First-principles data

DFT (r2SCAN) run on tetragonal (P42/nmc) ZrO2 with Lu on 6.25% of the cation sites and compensating vacancies on 1.56% of the O sites, clamped to the polar phase's (001) plane at -2% biaxial strain, in its own lowest orientation, one quasi-random Zr30Lu2O63 cell (remark: the same calculation in r2SCAN+rVV10 missed its lab check) finished: energy referenced to the polar Pca21 film = -2.0 meV per formula unit
HSE06 on r²SCAN geometries run on amorphous In-Ga oxide (In:Ga = 2:1), In atom (bonded to 5 O; 2.52 Å from the defect) at interstitial H (charge -1; as H on metal; nearest metals Ga at 1.6 Å, In at 2.5 Å, In at 2.8 Å, In at 3.0 Å and Ga at 3.2 Å) (remark: such values missed their lab check, which had only other elements; a learned potential made the glass; usually not the lowest form at this charge) finished: C_Q(¹¹⁵In) = 177 MHz
r²SCAN on HSE06 geometries run on zinc blende BN, Si–vacancy defect pair (SiB–VN), charge +1, spin 1/2, about Cs symmetry, nucleus: B with 4 N at 1.56 to 1.57 Å, 2.49 Å from the atom with the most spin, mean of 2 alike (remark: in a test radical the isotropic part was over 25% off the all-electron value) finished: ¹¹B Fermi contact term A_iso = 9.44 MHz, axial part b of the boron-11 hyperfine tensor (where A∥ = a + 2b) = 1.41 MHz
HISS + one-dimensional multiphonon theory with HSE06 coupling run on monoclinic HfO2 (space group P2_1/c, no. 14), W–vacancy defect pair (WHf–VO), O site with 3 Hf ligands, mean bond length 2.08 Å, net spin moment 2 μB when the charge is 0 and 3 μB when it is -1, metastable geometry at charge 0 (remark: such values missed their lab check badly, and real capture can be far faster) finished: electron capture cross section by direct multiphonon emission at 300 K for the defect in charge state 0 = 3e-15 cm²
RPBE run on B diffusion along the coincidence interface of Ru(0001) with Ta-terminated WC-type TaN(0001), matched at 16:13 surface cells, rotated by 13.9°, TaN strained by 2.2% and 2.2% (remark: the same calculation in r2SCAN missed its lab check; an idealized interface) finished: E_seg relative to the most stable bulk Ru site (negative = bound) = -1.59 eV
r²SCAN+rVV10 run on PH3 adsorbed on GaN(0001), with three Cl for every four top Ga atoms, coverage 0.95 per nm², intact (remark: the slab has an unscreened polarization field; at best metastable, as a reacted form is lower in r2SCAN+rVV10; a bond of the surface opens) finished: total Bader charge summed over the adsorbate atoms, net of nuclear charge = 0.27 e, adsorbate-induced shift of the vacuum level = -0.31 eV
RPBE on rescaled r²SCAN geometries run on Ni2Al3 (space group P-3m1, no. 164), I trapped at a vacancy of Ni, I coordinated by 4 Ni and 5 Al, one Al displaced from its site onto the Ni sublattice, vacancy formation energy included, I from HI with H2 as by-product, removed Ni referenced to elemental Ni (remark: not checked against measurements) finished: energy of solution ΔE_sol (ZPE not included) = 5.11 eV, ZPE-corrected solution energy (ZPE from r2SCAN) = 5.13 eV
binary-encounter-Bethe (BEB) theory on G0W0 levels//ωB97X-D3(BJ) run on gaseous ReO3Br, name: bromotrioxorhenium (remark: not checked against measurements) finished: Maxwell-averaged electron ionisation rate coefficient ⟨σv⟩ at T_e = 2 eV = 1.3e-16 m³/s, Maxwell-averaged electron ionisation rate coefficient ⟨σv⟩ at T_e = 3 eV = 1.5e-15 m³/s, Maxwell-averaged electron ionisation rate coefficient ⟨σv⟩ at T_e = 5 eV = 1.2e-14 m³/s, Maxwell-averaged electron ionisation rate coefficient ⟨σv⟩ at T_e = 10 eV = 7.3e-14 m³/s
rev-vdW-DF2 run on inward diffusion of N at the stepped Ir(211) surface, the most weakly bound atom of an adsorbed layer of 5.5 N atoms/nm² (4 per cell), with the others left on the surface, from its most stable site up to 2.15 Å deep to that 2.15 to 4.3 Å deep (remark: not checked against measurements) finished: overall energy barrier without zero-point correction = 2.47 eV, ZPE correction to the activation energy = -0.02 eV, preexponential factor A at 300 °C = 7.8e+12 s⁻¹
RPBE//r²SCAN+rVV10 run on HfF4 surface with (100) orientation, ligand transfer F* + AlCl(CH3)2 → CH3* + AlFCl(CH3), which hands CH3 to a top Hf atom (originally bonded to 6 F; already with 2 CH3 in place of as many F), surface area of 1.52 nm² per cell (remark: not checked against measurements; other bonds change too; the product has a lower form) finished: energy of reaction between the separated reactants and the separated products = 1.90 eV, desorption energy of the volatile product = 0.78 eV
r²SCAN ΔSCF run on sphalerite (ZnS), Al–H defect pair (Al_{Zn}–H_{i}), charge 0, atom: Al with 1 H at 1.64 Å and 4 S at 2.32 to 2.56 Å, part of the defect (remark: such values missed their lab check, which had only other elements) finished: Al 2p core-level binding energy shift relative to substitutional Al on the Zn site in charge state +1 = -1.08 eV, Al 2p initial-state CLS vs. Al_Zn (q = +1) = -1.03 eV, final-state contribution to the Al 2p core-level shift relative to Al on the Zn site in charge state +1 = -0.05 eV
HISS run on rutile TiO2 (space group P42/mnm), Tc on Ti's site, net spin 3 μB at charge -2 and 4 μB at charge -3 (remark: depends on the cell's size; this method missed its lab check) finished: triple acceptor level (2-/3-) above E_v = 3.32 eV, triple acceptor level (2-/3-) below E_c = 0.83 eV
DFT (r2SCAN) run on In-Ga-Zn oxide (amorphous, 2:1:3 metal atomic ratio), O atom (bonded to 1 In, 1 Ga and 2 Zn; 2.80 Å from the defect) at an O vacancy (charge +2; the missing O was bonded to 2 Ga and 1 Zn; nearest metals Ga at 1.4 Å, Zn at 2.2 Å, Ga at 2.5 Å, Zn at 2.7 Å and Zn at 2.8 Å) (remark: such values missed their lab check; a learned potential made the glass; includes a lasting rearrangement of the glass) finished: oxygen-17 quadrupolar coupling C_Q = -3.29 MHz, electric field gradient asymmetry parameter = 0.31
optB88-vdW on rev-vdW-DF2 geometries run on unmodified rhodium (111), ordered monolayer of the phosphonic acid C12H24F3O3P (R-PO(OH)2 → RPO3H* + ½ H2, R = 12,12,12-trifluorododecyl), coverage 4.6 molecules nm⁻², 2 per surface cell (remark: this kind of calculation missed its lab check; such changes were mostly too negative; noisy by about 0.05 eV) finished: work function shift relative to the uncoated surface = -0.14 eV
G0W0@ωB97X-D3(BJ)//ωB97X-D3(BJ) run on gaseous GaH(NH2)2, name: diamidohydridogallium finished: IE of occupied level 1, numbered from the top with degenerate levels merged = 9.3 eV
HSE06 on r²SCAN geometries run on amorphous InGaZnO4 (a-InGaZnO4), O atom (neighbours Ga at 1.89 Å (which has 3 O), Zn at 1.99 Å (4 O), Zn at 2.04 Å (4 O), In at 2.25 Å (5 O); 2.82 Å from the defect) at an O vacancy holding one H (charge 0; as H on metal; the missing O was bonded to 1 In, 1 Ga and 2 Zn; nearest metals Ga at 2.0 Å, Zn at 2.2 Å, In at 2.3 Å, Zn at 2.4 Å and In at 3.5 Å) (remark: not checked against measurements; a learned potential made the glass; it may ionize in a larger cell; this form is never the stable one in HSE06) finished: ¹⁷O isotropic hyperfine coupling constant = -148 MHz, ¹⁷O hyperfine coupling A_xx (smallest-magnitude principal value) = -136 MHz, ¹⁷O HFC tensor principal value of intermediate magnitude = -137 MHz, ¹⁷O hyperfine tensor eigenvalue of greatest magnitude = -172 MHz